Simulation summary

Calculations on Be on Si's site next to Be on Si's site in 4H-SiC [P63mc] (4H polytype, charge -1, spin 1/2, on the hexagonal site of Si and the hexagonal site of Si, about C1 symmetry, nucleus: Si with 4 C at 1.84 to 1.93 Å, 1.87 Å from the atom with the most spin) with r²SCAN on HSE06 geometries (remark: the isotropic part lacks core polarization) yield an isotropic ²⁹Si hyperfine coupling a of 23.4 MHz and an axial ²⁹Si hyperfine coupling b (A∥ = a + 2b) of -0.85 MHz.